tetragonal ZnSn₅O₆ (space group P4mm) / DFT (LDA) / harmonic mean of the directional hole effective masses 1.395 m_0
trigonal NbMoN₂ (space group P3̄m1), P-3m1 order with 25% unlike pairs / DFT-PBEsol / mean atomic volume 10.3 Å^3/atom